Si2BGe (C2/m) by DFT-PBEsol (remark: doubtful: a label or description may not fit the structure that was computed) => cell volume per atom 17.7 Å³/atom
Ti4PtNiAl6 (Imm2), -0.5% biaxial strain in the (001) plane by MACE-MPA-0 (machine-learned potential) => cell volume per atom 15.1 Å³/atom
TiVO4 (Pmc2_1) by r²SCAN+rVV10 => cell volume per atom 10.8 Å³/atom
Ba2RhPdSn4 (Amm2), at 3 GPa by BEEF-vdW => cell volume per atom 26.6 Å³/atom